{"formula": "rhombohedral Zn2SeTe", "sg": "R3m", "case": "neutral Zn-on-Se antisite, 28 atoms per supercell", "xc": "GGA-PBEsol", "mean outward displacement of first-shell atoms from the defect site [Å]": 0.039, "largest host-atom relaxation distance [Å]": 0.120}
{"formula": "trigonal InGaAlAs3", "sg": "P3m1", "xc": "GGA-PBE", "theoretical gap between the highest occupied and lowest unoccupied levels [eV]": 0.019}
{"formula": "orthorhombic CdZnO2", "sg": "Pmn21", "case": "neutral Cu interstitial, 32-atom supercell, referenced to the pure elements", "xc": "r²SCAN+rVV10", "remark": "doubtful: it includes the strain energy of another functional's geometry", "defect formation enthalpy ΔHf [eV]": 1.9}
{"formula": "monoclinic BeCd4Se2Te3", "sg": "Cm", "xc": "PET-OMAD-S (machine-learned potential)", "mean atomic volume [Å3/atom]": 29}
{"formula": "tetragonal CuCd2GaS4", "sg": "I-42m", "case": "Mg substitutional on Cu, on 1 of 5 sublattice sites", "xc": "vdW-DF-cx", "remark": "doubtful: it includes the strain energy of another functional's geometry", "substitution energy [eV]": -1.1}
{"formula": "tetragonal TiRuO4 (100) surface", "sg": "P-421m", "case": "thickness t = 4.7 Å", "xc": "r²SCAN+SOC", "theoretical Eg [eV]": 0.0}
{"formula": "rhombohedral BeZn3S3Se (11-20) surface", "sg": "R3m", "case": "thickness t = 7.5 Å", "xc": "LDA", "E_vac − E_VBM [eV]": 6.1}
{"formula": "orthorhombic Mo3WS8", "sg": "Imm2", "case": "neutral S vacancy (site 2 of 4), 24-atom supercell, referenced to the pure elements", "xc": "r²SCAN+D3(BJ)", "defect formation enthalpy ΔHf [eV]": 3.4}
{"formula": "tetragonal Na3AsSe4 (100) surface", "sg": "P-421c", "case": "thickness t = 7.4 Å", "xc": "GGA-PBE", "E_vac − E_VBM [eV]": 5.7}
{"formula": "tetragonal Ni3S4", "sg": "I41/amd", "case": "neutral Ni vacancy (4-fold site), S-rich environment, 28 atoms per supercell", "xc": "r²SCAN", "remark": "doubtful: it includes the strain energy of another functional's geometry", "defect formation enthalpy ΔHf [eV]": 0.3}
{"formula": "orthorhombic VSnO4 (100) surface", "sg": "Cmmm", "case": "thickness t = 9.7 Å", "xc": "GGA-PBEsol", "specific surface energy [J/m²]": 1.2}
{"formula": "monoclinic In3GaN4 (010) surface", "sg": "Cm", "case": "thickness t = 8.7 Å", "xc": "PBEsol+D3(BJ)", "E_vac − E_VBM [eV]": 5.3}